DFT results

Task: estimate the PET-OMat-S (machine-learned potential) result for cubic BaSnO3 in Pm-3m (-1.5% uniaxial strain along [110]).
Answer: lowest optical phonon at the zone centre (negative if imaginary) 115.4 cm⁻¹

Q: What does PBE give for Y2Co17C in C2/m?
A: The net magnetic moment is 1.17 μB/atom.

Q: What does r²SCAN+rVV10 give for Pb2Si4CGe5 in P3m1 (at 1.5 GPa)?
A: The computed band gap is 0.00 eV.

Q: What does PBE give for SnRuAs2 in R3m (at 0.5 GPa)?
A: The density of states within about 0.2 eV of the Fermi level is 0.643 states/eV per atom and the mean Fermi velocity is 4.521 10⁵ m/s.